DFT results

tetragonal TiMnCo4Zn2 (P4/mmm), double counting: fixed, bands: r2scan, kelvin: 600 by r²SCAN+DMFT at 600 K with a fixed double counting, paramagnetic, with an assumed rate for phonons → paramagnet's resistivity at 600 K by DMFT 232 μΩ cm
tetragonal IrMo2O6 (P42/mnm), double counting: following, bands: r2scan, kelvin: 600 by r²SCAN+DMFT at 600 K, paramagnetic, with an assumed rate for phonons (remark: with mostly assumed scattering) → paramagnet's resistivity at 600 K by DMFT 139 μΩ cm, paramagnet's Seebeck coefficient at 600 K by DMFT -16 μV/K
rutile CrO2, j: 0.2, double counting: following, bands: r2scan, kelvin: 600 by r²SCAN+DMFT at 600 K with J = 0.2 eV, paramagnetic, with an assumed rate for phonons → paramagnet's resistivity at 600 K by DMFT 212 μΩ cm, paramagnet's Seebeck coefficient at 600 K by DMFT -12 μV/K
orthorhombic Sr2LaCu3O6 (Cmcm), double counting: fixed, bands: r2scan, kelvin: 600 by r²SCAN+DMFT at 600 K with a fixed double counting, paramagnetic, with an assumed rate for phonons (remark: with mostly assumed scattering) → paramagnet's resistivity at 600 K by DMFT 261 μΩ cm
cubic Ti4Ta4Fe15Si9 (F-43m), j: 0.7, double counting: fixed, bands: r2scan, kelvin: 600 by r²SCAN+DMFT at 600 K with J = 0.7 eV and a fixed double counting, paramagnetic, with an assumed rate for phonons → paramagnet's resistivity at 600 K by DMFT 314 μΩ cm